DFT results

Task: estimate the HISS result for tetragonal ordered Cd0.25Hg0.75Se (I-42m).
Answer: theoretical energy gap 0.58 eV